amorphous InGaZnO₄ quenched at 270 K/ps, O atom (neighbours Ga at 1.82 Å (which has 5 O), Ga at 1.85 Å (4 O), In at 2.30 Å (6 O), In at 2.62 Å (6 O)), quenched sample no. 2, free of defects, convolved with a 1 eV broadening function, energies calibrated on the observed peak of ZnO by LAK with a full core hole on r²SCAN geometries (remark: such values missed their lab check; a learned potential made the glass) -> oxygen K-edge XAS onset (0.25 Mb cross-section threshold) 532.65 eV, normalized first moment of the O K-edge XAS spectrum over 528–548 eV 538.54 eV, O K-edge XAS peak position (only peak) 536.7 eV